Simulation summary

LAK on r²SCAN geometries predicts that a Ga atom (bonded to 4 O; 2.81 Å from the defect) at an O vacancy holding one H (charge -1; as H on metal; the missing O was bonded to 2 In and 1 Zn; nearest metals In at 2.0 Å, In at 2.1 Å, Zn at 2.4 Å, Ga at 2.8 Å and Ga at 2.9 Å) in InGaZnO4 in the amorphous phase (remark: such values missed their lab check; a learned potential made the glass; metals trap two of the electrons, and in HSE06 such forms are almost never as stable as charge +1) has a quadrupole interaction constant C_Q of the ⁷¹Ga nucleus of -19.0 MHz.
transition-state theory on r²SCAN+rVV10 predicts that the reaction RuO4 → RuO3* + O* at a full inhibitor layer of thiophene (bound by thiophene → C4H4S*; 2.5 per nm²) on bare Ru(0001) surface (1.57 nm² cell, gas at 10 Pa) (remark: not checked against measurements; an unconfirmed saddle; with estimated vibrations) has an Arrhenius E_a of the reaction from the adsorbed state at 250 °C of 0.41 eV, a log10 of the forward prefactor in s⁻¹ at 250 °C, with the adsorbed state as the initial state of 13.2, a log k (base 10, k in s⁻¹) for the surface reaction from the adsorbed state at 250 °C of 9.2 and a log10 of the reactive sticking coefficient at 250 °C of 0.0.